DFT results

r2SCAN meta-GGA predicts that the Sr-Ir-Ga compound Sr2IrGa7 (space group P-4m2) has a bare plasma frequency ωpl of 4.70 eV, a root-mean-square Fermi velocity of 6.58 ×10⁵ m/s, a bulk resistivity × electron mean free path of 15.7 ×10⁻¹⁶ Ω m², a min. plasma freq. of 3.44 eV, a largest intraband plasma frequency of 5.22 eV and a ρ0λ along the best axis of 13.2 ×10⁻¹⁶ Ω m².
r2SCAN shifted to the HSE06 gap gives HP-Bi2O3 (space group P31c) a static index of refraction (electronic only) of 2.48, a clamped-ion dielectric permittivity ε(∞) of 6.13, a real refractive index (589 nm) of 2.62, a birefringence in the long-wavelength limit of 0.021, a double refraction for 589 nm light of 0.032 and an optical absorption edge at 1 μm⁻¹ (direct transitions only) of 2.79 eV. Measurements on Bi2O3 (P21/c) find a refractive index of 2.45 (at 589 nm).
r2SCAN meta-GGA predicts that the Li-Ag-Al compound Li2AgAl2 (space group R-3m) has an absorption cross section per unit volume of a small sphere in water from 400 to 700 nm of 13 μm²/μm³ and an absorption cross section per unit volume of a small sphere in water from 700 to 1350 nm of 8.1 μm²/μm³.
r2SCAN meta-GGA predicts that the Hf-Mn-Ga compound HfMnGa2 (space group P4/mmm) has an ε2^inter(3 eV) of 16 and an ε2^inter(5 eV) of 10.